Calculated properties

With PBEsol, we obtain for Ta substituting for W in tetragonal WSi2 [I4/mmm] (under -0.5% of biaxial strain in the (001) plane, 1 in 9) a D(E) averaged from about 0.4 eV below to about 0.4 eV above E_F of 0.173 states/eV per atom. Calculations on Na3Ta2SbO9 [P-3m1] with PBE (remark: doubtful: it includes the strain energy of another functional's geometry) yield a formation enthalpy of -2.21 eV per atom.